Computed values

Within r2SCAN+rVV10, Y6Bi3As2Te (space group C2/m) is found to have a stiffness coefficient c$_{11}$ of 156 GPa, a stiffness coefficient c$_{12}$ of 23.4 GPa, a stiffness coefficient c$_{13}$ of 26.7 GPa, a stiffness coefficient c$_{22}$ of 124 GPa, a stiffness coefficient c$_{23}$ of 59.2 GPa and a stiffness coefficient c$_{33}$ of 120 GPa.